formula & space group & system & theory & remark & result \\
\hline
Mo (molybdenum) & Im-3m & decohesion at a (100) layer of rhenium atoms substituting for molybdenum, rhenium sheet concentration 2.52/nm², equivalent to 1 in every 4 primitive planar cells, neutral supercell, split at an interlayer distance of 1.58 Å & RPBE on rescaled r2SCAN geometries & not checked against measurements; may be of another magnetic state & change in rigid work of separation per Re atom relative to the pure crystal 0.15 eV; critical stress σ_c for rigid cleavage, estimated at the r²SCAN peak-stress opening 37.8 GPa; relative change in cohesive strength vs. the pure crystal (estimated at the r2SCAN peak-stress separation) 1.9 % \\
Ge diffusion along the coincidence interface of Ru(0001) with Ti-terminated TiN(111) & - & matched at 16:13 surface cells, rotated by 13.9°, TiN strained by 0.3% and 0.3% & DFT (PBEsol) & the same calculation in r2SCAN missed its lab check; an idealized interface & sum of migration energy along [2-1-10] and any defect formation energy 3.78 eV; sum of migration energy along [01-10] and any defect formation energy 3.78 eV; minimum activation energy over directions, referenced to bulk diffusion -0.97 eV; difference between grain-boundary and bulk activation energies plus segregation energy (lowest-barrier direction) -1.69 eV \\
amorphous multicomponent oxide with In, Ga and Zn cations in a mole ratio of 2:3:1 & - & O atom (bonded to 4 Ga; 3.78 Å from the defect) at interstitial H (charge -1; as a hydroxyl; nearest metals Ga at 2.6 Å, Ga at 2.6 Å, Ga at 2.8 Å, Ga at 3.4 Å and Zn at 3.4 Å) & DFT (r2SCAN) & such values missed their lab check; a learned potential made the glass; it may ionize in a larger cell; metals trap two of the electrons, and in HSE06 such forms are almost never as stable as charge +1; the sign means little, as η is near 1 & nuclear quadrupole coupling constant C_Q of ¹⁷O 2.55 MHz; quadrupolar asymmetry 0.99 \\
reaction Ir(C2H4)2(acac)* → Ir(CH3C(O)CC(CH3)O)(C2H4)2* + H* on Ir(211) precovered with 6.6 CH3 per nm² & - & 1.82 nm² cell, acac: acetylacetonate & rev-vdW-DF2 & the barrier may be far too high, as the path may not begin at the reactant's lowest pose; DFT didn't follow the whole path & stretched C-H bond length in the TS geometry (bond breaking) 1.48 Å; modulus of the imaginary harmonic frequency of the transition structure on a rigid slab 627 1/cm; total net Bader charge of the adsorbed species in the TS geometry -0.06 e; zero-point energy correction to the forward activation energy -0.22 eV \\
dissociation of adsorbed (CH3)2NNH2 into adsorbed N(CH3)2 and adsorbed NH2 on Rh(111) bearing 1.9 acetylacetonate ligands per nm² & - & 1.57 nm² cell, acac: acetylacetonate & r2SCAN+rVV10//rev-vdW-DF2 & the same calculation in rev-vdW-DF2 missed its lab check on clean surfaces' barriers; the slab's lower magnetic state isn't used; the clean surface's cell may differ in width & coverage-induced shift of the transition-state energy from its clean-surface value, both relative to the gas phase 0.16 eV \\
F diffusion along the symmetric tilt grain boundary of hcp Ru with boundary plane (11-22) and tilt axis [1-100] & - & - & DFT (PBEsol) & the same calculation in r2SCAN missed its lab check & ΔE_sub of F relative to the most stable F state there 0.00 eV; energy of interstitial F above the most favourable F configuration there 1.00 eV \\
Al2O3 on 4H-SiC(0001) & - & O atom (bonded to 4 Al at 1.84 to 2.20 Å; 4.3 Å from the defect's centre; 3.1 Å into the amorphous Al2O3 from the interface at the Si face (0001) of 4H-SiC) at an O vacancy (charge +2; 5.3 Å into the amorphous Al2O3 from the interface at the C face (000-1) of 4H-SiC) in a stack & r2SCAN ΔSCF on HSE06 geometries & atoms' shifts narrowly missed their lab check; one small model of the interface; includes a wider rearrangement of the stack; not converged with the cell's size & O 1s CLS vs. the same atom with the defect absent 1.60 eV \\
interstitial O near the interfaces of HfO2 over SiO2 on Si(001) & - & 2.7 Å into the amorphous SiO2 from interface 2, the first interface of SiO2 with HfO2, bonded to 2 Si at charge -1, bonded to 2 Si at charge -2 & hybrid DFT (HSE06) & one site in one model; shallow levels aren't counted; its rebonding leaves an atom further out short of a bond & energetically favored charge state with E_F at the VBM of silicon -1 e; q at E_F = E_CBM of Si -2 e \\
a-HfO2 terminated by OH at an areal density of 6.7 nm⁻² & - & band of the bend of OH bonded to two Hf (the highest in wavenumber of 4 such; one mode per cell) at the reacting site after the step O-H* + HfCl4 → O-HfCl3* + HCl, cell area 1.2 nm² & rev-vdW-DF2 & not checked against measurements; one small patch, and a learned potential made the glass; the product may have lower forms & per-cell infrared absorption intensity for light polarized normal to the surface 49 km/mol \\
Zr-doped rocksalt ZnO with Zr on 4.17% of cation sites and charge-compensating cation vacancies on 4.17% & - & zero external stress, random alloy modelled by one Zn44Zr2O48 SQS & DFT (PBEsol) & the same calculation in r2SCAN+rVV10 missed its lab check & energy referenced to the wurtzite polymorph 142.5 meV per formula unit \\
ZnO (zinc oxide) & - & substitutional palladium on the zinc site, charge +1, spin 3/2, about C3v symmetry, nucleus: Zn with 4 O at 1.95 to 2.02 Å, 3.24 Å from the atom with the most spin, mean of 3 alike & hybrid DFT (HSE06) & the isotropic part lacks core polarization & isotropic hyperfine coupling constant of ⁶⁷Zn -1.90 MHz; axial hyperfine parameter b(⁶⁷Zn) (where A∥ = a + 2b) 0.19 MHz \\
AlCl3* → AlCl2* + Cl* on a NiAl(110) slab (Al/Ni-terminated) with a preadsorbed Cp coverage of 3.7 nm⁻² & - & surface cell area 1.64 nm² & harmonic transition-state theory on r2SCAN+rVV10//rev-vdW-DF2 & the same calculation in rev-vdW-DF2 missed its lab check on clean surfaces' barriers; the saddle has no imaginary mode on a rigid slab; any barrier to entering the layer is left out; may be too fast, as any rise to the separated fragments isn't counted & log10 of the reactive sticking coefficient at 300 °C, neglecting site blocking by the layer -3.1 \\
amorphous multicomponent oxide with In, Ga and Zn cations in a mole ratio of 2:1:3 & - & O atom (neighbours Ga at 1.80 Å (which has 4 O), In at 2.05 Å (5 O), Zn at 2.08 Å (5 O); 2.51 Å from the defect) at an O vacancy holding two H (charge 0; as two H on metals; the missing O was bonded to 1 Ga and 3 Zn; nearest metals Zn at 1.9 Å, Zn at 2.0 Å, Zn at 2.5 Å, Ga at 3.2 Å and Zn at 3.3 Å) & LAK on r2SCAN geometries & such values missed their lab check; a learned potential made the glass & nuclear quadrupole coupling constant C_Q of ¹⁷O 3.94 MHz; quadrupolar asymmetry 0.76 \\
Cd-doped AlSb (F-43m, 6.25% of Al sites substituted, 1.1×10²¹ cm⁻³) & - & periodically repeated neutral impurity, at the pure host's r2SCAN+rVV10 lattice constants, SOC not included & TASK on r2SCAN geometries & the same calculation in HSE06 missed its lab check & optical (conductivity) effective mass of holes 0.446 m_0; intraband plasma frequency 1.82 eV \\
wet-etch step in which HF in water breaks the Zn-S bond of the ZnS cluster model Zn(OH)(H2O)2-SH & - & 3 additional explicit waters, etchant concentration 1 mol/L, via initial coordination of the entering group to the metal & ωB97M-V/SMD//B3LYP-D4 & this method missed its lab check; includes the metal's uptake of water; the metal may hold too few waters & ΔE_el(separated reactants → reactant complex) -109.5 kJ/mol; TS1 electronic energy relative to the free reactants (Zn-F bond forms) -81.8 kJ/mol; ΔE_el of the intermediate vs. separated reactants (scissile bond intact, new non-aqua ligand on the metal) -110.2 kJ/mol; ΔE_elec of the Zn–S bond-breaking transition state TS2 vs. separated reactants -48.3 kJ/mol; E_el(product complex) − E_el(separated reactants) -54.6 kJ/mol \\
reaction Mo((CH3)3CN)2(HN(CH3)2)(NH)* → Mo((CH3)3CN)2(NH)* + HN(CH3)2* on Mo/N-terminated β-Mo2N(001) & - & - & r2SCAN+rVV10//rev-vdW-DF2 & this method puts whole depositions too far uphill & reaction energy for separately adsorbed reactants and products -0.84 eV \\